Within HSE06 on r²SCAN+rVV10 geometries, dual cation-doped m-ZrO2 (P21/c) with La on 3.12% and Gd on 3.12% of cation sites and charge-compensating vacancies on 1.56% of O sites (fully relaxed, single Zr30LaGdO63 SQS) (remark: not checked against measurements) is found to have an energy relative to the polar Pca21 phase of -43.0 meV per formula unit. Within r2SCAN meta-GGA, HfO2 in the tetragonal P42/nmc structure with Gd replacing 12.5% of the cations, charge-balanced by vacancies on 3.12% of the O sites (fully relaxed, single Hf28Gd4O62 SQS) (remark: the same calculation in r2SCAN+rVV10 missed its lab check; the tetragonal cell is distorted, and is tetragonal only on average) is found to have an energy relative to the polar Pca21 phase of -10.7 meV per formula unit. P21/c ZrO2 containing clusters of neighboring substitutional Ce atoms at an overall cation fraction of 12.5% (σ = 0, Zr28Ce4O64 supercell) was studied in DFT (PBEsol) (remark: not checked against measurements), where its energy relative to the polar Pca21 phase equals -26.5 meV per formula unit. Within r2SCAN meta-GGA, tetragonal (P42/nmc) ZrO2 with Bi on 12.5% of the cation sites and compensating vacancies on 3.12% of the O sites (stress-free, one quasi-random Zr28Bi4O62 cell) (remark: the same calculation in r2SCAN+rVV10 missed its lab check) is found to have an energy relative to the polar Pca21 phase of -17.1 meV per formula unit. HfO2 in the tetragonal P42/nmc structure with B replacing 6.25% of the cations, charge-balanced by vacancies on 1.56% of the O sites (fully relaxed, single Hf30B2O63 SQS) was studied in DFT-LDA (remark: the same calculation in r2SCAN+rVV10 missed its lab check; the tetragonal cell is distorted, and is tetragonal only on average), where its energy relative to the polar Pca21 phase equals 10.6 meV per formula unit. Within r²SCAN+rVV10, (La, Ta):ZrO2, antipolar orthorhombic Pbca, La/(all cations) = 6.25%, Ta/(all cations) = 6.25% (fully relaxed, single Zr28La2Ta2O64 SQS) (remark: not checked against measurements) is found to have an energy relative to the polar Pca21 phase of -14.6 meV per formula unit. Within r²SCAN+rVV10, Hf0.5Zr0.5O2 in the tetragonal P42/nmc structure with Lu replacing 12.5% of the cations, charge-balanced by vacancies on 3.12% of the O sites (fully relaxed, single Hf14Zr14Lu4O62 SQS) (remark: this method missed its lab check) is found to have an energy relative to the polar Pca21 phase of -8.9 meV per formula unit. Within r2SCAN meta-GGA, Ti-doped m-Hf0.5Zr0.5O2 (P21/c), 6.25 cat% Ti (fully relaxed, single Hf15Zr15Ti2O64 SQS) (remark: not checked against measurements) is found to have an energy relative to the polar Pca21 phase of -58.4 meV per formula unit. nonpolar orthorhombic Pbcn HfO2 co-doped with 12.5 cat.% Al and 6.25 cat.% Ge and charge-compensated by vacancies on 3.12% of the oxygen sites (fully relaxed, single Hf26Al4Ge2O62 SQS) was studied in HSE06 on r²SCAN+rVV10 geometries (remark: not checked against measurements; the polar phase is strongly distorted), where its energy relative to the polar Pca21 phase equals -42.9 meV per formula unit. dual cation-doped m-ZrO2 (P21/c) with Y on 6.25% and Ga on 6.25% of cation sites and charge-compensating vacancies on 3.12% of O sites (fully relaxed, single Zr28Y2Ga2O62 SQS) was studied in HSE06 on r²SCAN+rVV10 geometries (remark: not checked against measurements), where its energy relative to the polar Pca21 phase equals -45.4 meV per formula unit. Within HSE06 on r²SCAN+rVV10 geometries, (Y,Si):ZrO2, tetragonal P42/nmc, 12.5% Y plus 6.25% Si cation-site substitution with compensating vacancies on 3.12% of O sites (fully relaxed, single Zr26Y4Si2O62 SQS) (remark: the same calculation in r2SCAN+rVV10 missed its lab check) is found to have an energy relative to the polar Pca21 phase of -72.0 meV per formula unit. Within r²SCAN+rVV10, antipolar orthorhombic (Pbca) Hf0.5Zr0.5O2 with Ca on 3.12% of the cation sites and compensating vacancies on 1.56% of the O sites (stress-free, one quasi-random Zr16Hf15CaO63 cell) (remark: not checked against measurements) is found to have an energy relative to the polar Pca21 phase of -14.7 meV per formula unit. Hf0.5Zr0.5O2 in the orthorhombic Pbcn structure with 6.25% Ga and 6.25% Ta substitution on the cation sublattice (fully relaxed, single Hf14Zr14Ga2Ta2O64 SQS) was studied in r2SCAN meta-GGA (remark: not checked against measurements), where its energy relative to the polar Pca21 phase equals 15.9 meV per formula unit. Within r2SCAN meta-GGA, tetragonal (P42/nmc) ZrO2 with Gd on 6.25% of the cation sites and compensating vacancies on 1.56% of the O sites (stress-free, one quasi-random Zr30Gd2O63 cell) (remark: the same calculation in r2SCAN+rVV10 missed its lab check) is found to have an energy relative to the polar Pca21 phase of 4.5 meV per formula unit. Within DFT-LDA, P42/nmc-phase HfO2 with 50% Zr on the cation sublattice, dopants filling neighbouring cation planes one by one, the planes normal to the c axis of the polar phase (σ = 0, Hf16Zr16O64 supercell) (remark: the same calculation in r2SCAN+rVV10 missed its lab check) is found to have an energy relative to the polar Pca21 phase of 39.2 meV per formula unit. Within r2SCAN meta-GGA, antipolar orthorhombic (Pbca) ZrO2 with Mg on 6.25% of the cation sites and compensating vacancies on 3.12% of the O sites (stress-free, one quasi-random Zr30Mg2O62 cell) (remark: not checked against measurements) is found to have an energy relative to the polar Pca21 phase of -5.4 meV per formula unit.